Computed values

Hf3Te2 (space group I4/mmm), Mg substituting for Hf (13-fold site), 1 in 15; MACE-MPA-0 (machine-learned potential) (remark: doubtful: it includes the strain energy of another functional's geometry); substitution energy 0.89 eV
SnSi5C4Ge2 (space group Pmm2, no. 25), As_C (site 1 of 4), 1 in 16; hybrid DFT (HSE06); substitution energy 0.49 eV
InGaS3 (space group P6_1, no. 169), Pb_In, 1 in 6; DFT (r2SCAN); substitution energy 1.55 eV
stannite-type Cu2HgSnS4, Pb_Sn, 1 in 4; DFT (r2SCAN); substitution energy 0.79 eV
Y2PtZn3 (space group Pmm2, no. 25), Al_Zn (next to 2 Pt and 1 Zn), 1 in 24; DFT (r2SCAN); substitution energy -0.24 eV
A15 Mo3Pt, Zn_Pt, 1 in 8; DFT (r2SCAN); substitution energy 0.40 eV
pentatantalum trisilicide (Ta5Si3) (space group Fmmm, no. 69), Mn_Si (10-fold site), 1 in 12; DFT-PBEsol; substitution energy 2.20 eV
La2PdCu3Al4 (space group P-4m2, no. 115), Sn_Al (site 1 of 3), 1 in 16; DFT (r2SCAN); substitution energy -0.20 eV
Zr3WN6 (space group Cmc2_1, no. 36), Nb_W, 1 in 4; hybrid DFT (HSE06) (remark: doubtful: it includes the strain energy of another functional's geometry); substitution energy 0.63 eV
n = 2 Ruddlesden–Popper Sr3Ti2O7, Se_O (site 1 of 3), 1 in 28; DFT (r2SCAN); substitution energy 5.51 eV
SrZn3Sb3 (space group R-3, no. 148), Ga_Sb, 1 in 12; DFT-PBEsol; substitution energy 0.61 eV
BeAg2SnTe4 (space group I-42m, no. 121), Hg_Ag, 1 in 8; DFT-PBEsol; substitution energy -0.06 eV
Ta2Nb4As3P3 (space group P1, no. 1), Zr_Nb (site 3 of 4), 1 in 16; hybrid DFT (HSE06); substitution energy -0.41 eV
MgTi5N6 (space group C2/m, no. 12), Mo_Ti (site 3 of 3), 1 in 15; r²SCAN+SOC (remark: doubtful: it includes the strain energy of another functional's geometry); substitution energy 3.02 eV
stibnite antimony sulfide, In_Sb (5-fold site), 1 in 16; rVV10; substitution energy -0.16 eV
TaRhCu4 (space group F-43m, no. 216), Ir_Rh, 1 in 4; DFT (r2SCAN); substitution energy -0.09 eV
Ti4Rh5Cu (space group P4/mmm, no. 123), Au_Cu, 1 in 4; PET-OMat-S (machine-learned potential); substitution energy 0.27 eV
A15 Mo3Ge, Mg_Ge, 1 in 8; DFT-PBEsol; substitution energy 1.43 eV
SnMoSe4, Cl_Se (next to 2 Mo and 1 Sn) in a sheet, 1 in 24; hybrid DFT (HSE06) (remark: doubtful: it includes the strain energy of another functional's geometry); substitution energy -0.84 eV
In4GaAl3P8 (space group Cm), Sn substituting for Al (site 2 of 2), 1 in 6; BLYP (remark: doubtful: it includes the strain energy of another functional's geometry); substitution energy 2.60 eV
SrCuAl2 (space group R-3m, no. 166), Ca_Sr, 1 in 8; DFT (r2SCAN); substitution energy 0.05 eV
Zr2Ti2VN5 (space group R-3m, no. 166), Hf_Zr, 1 in 8; hybrid DFT (HSE06) (remark: doubtful: the cells may differ in a second way, such as a distortion that only some of them made, so their differences needn't come from the stated change); substitution energy -0.24 eV
MgCo6P4 (space group P-6m2, no. 187), As_P (9-fold site), 1 in 12; DFT-PBEsol; substitution energy 1.51 eV
Pt2CuZn (space group P4/mmm, no. 123), Li_Cu, 1 in 8; BLYP (remark: doubtful: it includes the strain energy of another functional's geometry); substitution energy -1.28 eV
Pt5S5Se3Te2 (space group P3m1, no. 156), Bi_Se (site 1 of 3), 1 in 9; rVV10; substitution energy 0.47 eV
Pd6AgSb (space group P4/mmm, no. 123), Cd_Ag, 1 in 4; r²SCAN+SOC (remark: doubtful: it includes the strain energy of another functional's geometry); substitution energy -0.96 eV
In5AlP4As2 (space group P-4m2, no. 115), Sn_In (next to 4 As), 1 in 20; WC (remark: doubtful: it includes the strain energy of another functional's geometry); substitution energy 0.90 eV
Ta2Nb2MoSe10 (space group Cm, no. 8), Sb_Se (site 8 of 10), 1 in 30; HSE06+D3(BJ) (remark: doubtful: the cells may differ in a second way, such as a distortion that only some of them made, so their differences needn't come from the stated change); substitution energy 1.75 eV
calcium silicon nitride (CaSiN2) (space group Pna2_1, no. 33), Ge_N (site 2 of 2), 1 in 16; DFT (LDA) (remark: doubtful: it includes the strain energy of another functional's geometry); substitution energy 6.01 eV
Ti5CuSb2 (space group C2/c, no. 15), Fe_Cu, 1 in 4; DFT-PBEsol; substitution energy -0.21 eV
In3Ga3AlP7 (space group R3m, no. 160), Cd_In (site 3 of 3), 1 in 9; DFT-PBEsol (remark: doubtful: it relaxed to a cell whose proportions differ from the given one's by over 8%); substitution energy 0.90 eV
ScV4Al8 (space group I4/mmm, no. 139), Zn_Al (10-fold site), 1 in 16; DFT-PBEsol (remark: doubtful: it relaxed to a cell whose proportions differ from the given one's by over 8%); substitution energy 0.62 eV